PBEsol run on SrGa2O4 (C2, no. 5) finished: direction-averaged hole mass mh (harmonic mean) = 1.224 m₀, G_VRH = 34.49 GPa, isotropic Young's modulus in the Voigt–Reuss–Hill (VRH) scheme = 88.63 GPa, Poisson's ratio νH in the Hill approximation = 0.285, aggregate compressional wave velocity VP = 4.892 km/s
N12 run on BiPSe2I2 (Pm, no. 6) finished: direction-averaged hole mass mh (harmonic mean) = 0.921 m₀
PBEsol run on InGaAl2Sb3As (Cm, no. 8) finished: direction-averaged hole mass mh (harmonic mean) = 0.100 m₀, G_VRH = 29.02 GPa, isotropic Young's modulus in the Voigt–Reuss–Hill (VRH) scheme = 73.83 GPa, Poisson's ratio νH in the Hill approximation = 0.272, calculated Vickers hardness (empirical relation) = 4.382 GPa
r2SCAN+D3(BJ) run on Cd2HgZnTe4 (P3m1, no. 156) finished: direction-averaged hole mass mh (harmonic mean) = 0.154 m₀
optB88-vdW run on NaLi2AgI4 (I-42m) (remark: doubtful) finished: direction-averaged hole mass mh (harmonic mean) = 1.060 m₀
PBEsol run on CsBeBr3 (Cmc2_1, no. 36) finished: direction-averaged hole mass mh (harmonic mean) = 1.560 m₀
TASK run on Lu2Zr2Se7 (Fd-3m, no. 227) (remark: doubtful) finished: direction-averaged hole mass mh (harmonic mean) = 0.420 m₀
PBEsol run on GeSi4C5 (I-4m2) (remark: doubtful) finished: direction-averaged hole mass mh (harmonic mean) = 0.470 m₀
r²SCAN run on BaB2SiTe6 (P1, no. 1) (remark: doubtful) finished: direction-averaged hole mass mh (harmonic mean) = 0.503 m₀
rVV10 run on Al5GaTe6 (Cm, no. 8) finished: direction-averaged hole mass mh (harmonic mean) = 0.431 m₀, G_VRH = 13.73 GPa, isotropic Young's modulus in the Voigt–Reuss–Hill (VRH) scheme = 34.68 GPa, highest zone-center phonon frequency of the computed cell = 415.2 1/cm, ΔH_mix relative to GaTe (C2/m) and AlTe (C2/m) = -2.994 meV per atom, Poisson's ratio νH in the Hill approximation = 0.263
LDA run on LiRhS2 (P-3m1) finished: direction-averaged hole mass mh (harmonic mean) = 1.093 m₀, G_VRH = 44.38 GPa, isotropic Young's modulus in the Voigt–Reuss–Hill (VRH) scheme = 112.5 GPa, stiffness matrix element C11 = 187.9 GPa, stiffness matrix element C12 = 68.55 GPa
r²SCAN run on Cd2Mg5S7 (R3m, no. 160) finished: direction-averaged hole mass mh (harmonic mean) = 0.684 m₀, G_VRH = 19.76 GPa, isotropic Young's modulus in the Voigt–Reuss–Hill (VRH) scheme = 53.39 GPa, stiffness matrix element C11 = 92.81 GPa, stiffness matrix element C12 = 46.22 GPa
r²SCAN run on KAcSn2Se4 (I4/mmm, no. 139) finished: direction-averaged hole mass mh (harmonic mean) = 0.081 m₀
r²SCAN run on MgCd3HgTe5 (R3m, no. 160) finished: direction-averaged hole mass mh (harmonic mean) = 0.185 m₀
revTPSS run on InGaAl2P2Sb2 (P2) finished: direction-averaged hole mass mh (harmonic mean) = 0.204 m₀
r2SCAN+D3(BJ)-ATM run on In3AlSbAs3 (R3m, no. 160) finished: direction-averaged hole mass mh (harmonic mean) = 0.079 m₀
SCAN+rVV10 run on MgZn2S2Se (Imm2) finished: direction-averaged hole mass mh (harmonic mean) = 0.493 m₀
mBJ run on Sc2InYN4 (R-3m) finished: direction-averaged hole mass mh (harmonic mean) = 0.482 m₀
TASK run on Sr2MgCrO6 (I4/m, no. 87) (remark: doubtful) finished: direction-averaged hole mass mh (harmonic mean) = 1.445 m₀
TM run on NaIF2 (P63/mmc) finished: direction-averaged hole mass mh (harmonic mean) = 0.831 m₀
TASK run on InAl2NP2 (I-4m2, no. 119) finished: direction-averaged hole mass mh (harmonic mean) = 0.329 m₀
rSCAN run on HfSn2S3Se3 (P3m1) finished: direction-averaged hole mass mh (harmonic mean) = 0.349 m₀
AM05 run on Ba2AgAuO4 (C2/m, no. 12) finished: direction-averaged hole mass mh (harmonic mean) = 1.356 m₀
PBEsol run on CaB2ZrS3O3 (P1, no. 1) finished: direction-averaged hole mass mh (harmonic mean) = 1.125 m₀, G_VRH = 35.77 GPa, isotropic Young's modulus in the Voigt–Reuss–Hill (VRH) scheme = 91.74 GPa, Poisson's ratio νH in the Hill approximation = 0.282, aggregate compressional wave velocity VP = 5.973 km/s
M11-L run on NaGeAs (P6_3mc, no. 186) finished: direction-averaged hole mass mh (harmonic mean) = 0.433 m₀
GAM run on Cs4HgP2 (R-3m, no. 166) finished: direction-averaged hole mass mh (harmonic mean) = 1.443 m₀, G_VRH = 5.08 GPa, isotropic Young's modulus in the Voigt–Reuss–Hill (VRH) scheme = 13.34 GPa, stiffness matrix element C11 = 19.41 GPa, stiffness matrix element C12 = 8.83 GPa
HSEsol run on Sr2LaFeO6 (Fm-3m, no. 225) (remark: not the ground state; doubtful) finished: direction-averaged hole mass mh (harmonic mean) = 1.764 m₀
r²SCAN run on RbGeSbI6 (P312, no. 149) finished: direction-averaged hole mass mh (harmonic mean) = 3.411 m₀
PBEsol run on BaY2O4 (Fd-3m, no. 227) finished: direction-averaged hole mass mh (harmonic mean) = 1.380 m₀, G_VRH = 34.02 GPa, isotropic Young's modulus in the Voigt–Reuss–Hill (VRH) scheme = 92.73 GPa, stiffness matrix element C11 = 139.9 GPa, stiffness matrix element C12 = 99.09 GPa; vs experiment: BaY2O4 (orthorhombic, Pnma): Young's modulus 108 GPa
PBEsol run on NbV2Mn3Al6 (Imm2, no. 44) (remark: doubtful: the gap is so narrow that the bands may be inverted) finished: direction-averaged hole mass mh (harmonic mean) = 0.698 m₀
rVV10 run on Zr2PtS3Se3 (P3m1, no. 156) (remark: doubtful: the gap is so narrow that the bands may be inverted) finished: direction-averaged hole mass mh (harmonic mean) = 0.657 m₀
TASK run on Mg2Zn2STeSe2 (Pmm2, no. 25) (remark: doubtful) finished: direction-averaged hole mass mh (harmonic mean) = 0.541 m₀